Computed values

[DFT-PBEsol] clean Si(001)-2×1, band of the wag of SiH2 bonded to two Si (mixed with the twist of SiH2 bonded to two Si; one mode per cell) at the reacting site after the step Si2H6(g) → Si2H5* + H* (at the two atoms of one dimer (bare Si and bare Si)), 2.4 nm² cell (remark: not checked against measurements; the product may have lower forms): infrared intensity per cell for polarization perpendicular to the surface = 1.0 km/mol
[DFT-PBEsol] (101) surface of α-cristobalite SiO2 with 4.9 Q³ silanols/nm², band of the scissor of CH2 bonded to two C (mixed with the antisymmetric deformation of CH3 bonded to C; one mode per cell) at the reacting site after the step O-H* + Si(nPr)Cl3 → O-Si(nPr)Cl2* + HCl, 1.6 nm² surface cell (remark: not checked against measurements; the product may have lower forms; rough, from few k-points): in-plane infrared intensity I_x + I_y per cell = 6.6 km/mol